DFT (r2SCAN) gives orthorhombic yttrium monoaluminate in Pnma an rms deviation of oxygen atoms from their equilibrium positions along one axis at 0 K of 5.1 pm, an rms deviation of oxygen atoms from their equilibrium positions along one axis at 300 K of 6.6 pm, an rms deviation of aluminum atoms from their equilibrium positions along one axis at 0 K of 4.1 pm, an rms deviation of aluminum atoms from their equilibrium positions along one axis at 300 K of 5.5 pm, an rms deviation of yttrium atoms from their equilibrium positions along one axis at 0 K of 3.4 pm and an rms deviation of yttrium atoms from their equilibrium positions along one axis at 300 K of 6.1 pm.
r2SCAN+SOC gives electrons in beta-GaO(OH) in Pmn21 a thermopower at 600 K for a doping level of 1e+18 cm⁻³ of -434 μV K⁻¹, a thermopower at 600 K for a doping level of 1e+19 cm⁻³ of -241 μV K⁻¹ and a thermopower at 600 K for a doping level of 1e+20 cm⁻³ of -86 μV K⁻¹.
DFT (r2SCAN) gives monoclinic Al$_7$BN$_8$ in Cm (remark: signs depend on the cell's orientation) a r$_{11}$^ion of -1.64 pm/V, a r$_{62}$^ion of 1.03 pm/V, a r$_{21}$^ion of 0.93 pm/V, a r$_{42}$^ion of -0.91 pm/V, a r$_{53}$^ion of 0.84 pm/V and a r$_{31}$^ion of 0.73 pm/V.
PBEsol+U gives tetragonal La-438 in I4/mmm (remark: without LO-TO splitting) a top zone-centre optical mode of 510 1/cm.
r2SCAN+SOC gives electrons in C6H4N10S2Zn in C2/c (remark: The undoped crystal's own electrons and holes change the coefficient by 10 μV/K or more up to 10¹⁸ per cm³ at 900 K, and the second set's often at heavier doping and lower temperature too. Those values hang on the gap, and on giving electrons and holes the same relaxation time. r2SCAN usually makes a gap too narrow. HSE06 gives these bands a gap of 2.39 eV) a thermopower at 300 K for a doping level of 1e+18 cm⁻³ of -624 μV K⁻¹, a thermopower at 300 K for a doping level of 1e+19 cm⁻³ of -426 μV K⁻¹, a thermopower at 300 K for a doping level of 1e+20 cm⁻³ of -236 μV K⁻¹ and a thermopower at 300 K for a doping level of 1e+21 cm⁻³ of -76 μV K⁻¹.
HSE06+SOC predicts that electron transport in hexagonal diamond elemental silicon in P6$_3$/mmc has a (S²σ/τ)_max at T = 300 K of 27 ×10¹⁰ W/(m K² s), a (S²σ/τ)_max at T = 600 K of 82 ×10¹⁰ W/(m K² s) and a (S²σ/τ)_max at T = 900 K of 150 ×10¹⁰ W/(m K² s).
r2SCAN+SOC predicts that electron transport in monoclinic Ca$_3$Al$_2$As$_4$ in C2/c has a (S²σ/τ)_max at T = 300 K subject to abs(S) ≥ 100 μV/K of 6.9 ×10¹⁰ W/(m K² s).
HSE06+SOC predicts that holes in K2GeF6 in P-3m1 (remark: The holes are so heavy that they may hop rather than move in bands, which the calculation assumes) has a thermopower at 900 K for a doping level of 1e+18 cm⁻³ of 942 μV K⁻¹, a thermopower at 900 K for a doping level of 1e+19 cm⁻³ of 744 μV K⁻¹, a thermopower at 900 K for a doping level of 1e+20 cm⁻³ of 545 μV K⁻¹ and a thermopower at 900 K for a doping level of 1e+21 cm⁻³ of 346 μV K⁻¹.